{"formula": "a-In–Ga–Zn–O with cation ratio In:Ga:Zn = 2:1:1", "case": "O atom (of a hydroxyl; neighbours In at 2.18 Å (which has 5 O), In at 2.28 Å (6 O), In at 2.38 Å (5 O); H at 0.977 Å; 0.98 Å from the defect) at interstitial H (charge +1; as a hydroxyl; nearest metals In at 2.6 Å, Ga at 2.6 Å, In at 2.7 Å, Ga at 2.8 Å and In at 2.8 Å), 1 eV broadening, energies calibrated against the measured ZnO peak", "xc": "r2SCAN with a full core hole", "remark": "not checked against measurements; a learned potential made the glass", "σ_peak (O K-edge absorption, 1st of 3 peaks) [Mb]": 1.37, "maximum cross-section σ_max of O K-edge absorption peak 2 of 3 [Mb]": 0.82, "O K-edge XAS peak height (absolute cross section, 3rd of 3 peaks) [Mb]": 0.42}
{"formula": "a-In–Ga–Zn–O with cation ratio In:Ga:Zn = 1:3:6", "case": "O atom (neighbours Ga at 1.86 Å (which has 4 O), Ga at 1.98 Å (4 O), Zn at 2.06 Å (4 O), Zn at 2.08 Å (4 O); 3.01 Å from the defect) at an O vacancy (charge 0; the missing O was bonded to 2 Ga and 1 Zn; nearest metals Ga at 1.3 Å, Ga at 1.7 Å, Zn at 2.3 Å, Ga at 3.1 Å and Zn at 3.1 Å), 1 eV broadening, energies calibrated against the measured ZnO peak", "xc": "LAK with a full core hole on r2SCAN geometries", "remark": "not checked against measurements; a learned potential made the glass", "σ_peak (O K-edge absorption, 1st of 2 peaks) [Mb]": 1.40, "maximum cross-section σ_max of O K-edge absorption peak 2 of 2 [Mb]": 0.96}
{"formula": "amorphous InGaZnO4 with a low mass density of 5.24 g cm⁻³", "case": "O atom (of a hydroxyl; neighbours Ga at 2.09 Å (which has 5 O), Ga at 2.10 Å (5 O), Zn at 2.15 Å (4 O); H at 0.968 Å; 0.97 Å from the defect) at interstitial H (charge +1; as a hydroxyl; nearest metals Ga at 2.4 Å, Ga at 2.5 Å, Ga at 2.5 Å, Ga at 2.6 Å and Zn at 2.8 Å), 1 eV broadening, energies calibrated against the measured ZnO peak", "xc": "LAK with a full core hole on r2SCAN geometries", "remark": "not checked against measurements; a learned potential made the glass", "σ_peak (O K-edge absorption, 1st of 2 peaks) [Mb]": 1.60, "maximum cross-section σ_max of O K-edge absorption peak 2 of 2 [Mb]": 0.73}
{"formula": "a-In–Ga–Zn–O with cation ratio In:Ga:Zn = 10:1:1", "case": "O atom (neighbours In at 2.15 Å (which has 6 O), In at 2.22 Å (6 O), In at 2.26 Å (6 O), In at 2.34 Å (5 O); 3.87 Å from the defect) at an O vacancy (charge +2; the missing O was bonded to 3 In and 1 Zn; nearest metals In at 2.5 Å, In at 2.5 Å, In at 2.6 Å, Zn at 2.7 Å and In at 3.3 Å), 1 eV broadening, energies calibrated against the measured ZnO peak", "xc": "LAK with a full core hole on r2SCAN geometries", "remark": "not checked against measurements; a learned potential made the glass", "σ_peak (O K-edge absorption, 1st of 3 peaks) [Mb]": 1.28, "maximum cross-section σ_max of O K-edge absorption peak 2 of 3 [Mb]": 0.75, "O K-edge XAS peak height (absolute cross section, 3rd of 3 peaks) [Mb]": 0.37}